DFT results

We ran r2SCAN+rVV10 on the reaction Cl* + Hf(OtBu)4 → OtBu* + HfCl(OtBu)3 (Hf(OtBu)4 = tetrakis(tert-butoxo)hafnium) on chlorinated (-111) face of monoclinic-phase HfO₂ with 2.3 singly coordinated and 6.9 bridging Cl ligands per nm² (lateral cell area: 1.31 nm²) (remark: includes the strain of a crowded layer) and found that its length of the new O-Hf bond in the product is 1.92 Å.